First-principles data

Within HSE06, Ga3AlNBi3 [Pmm2] is found to have a theoretical band gap of 0.00 eV.
Within PBEsol, ordered Mg₀.₅Cd₀.₅CoO₂ [Cmmm] is found to have a theoretical band gap of 0.00 eV.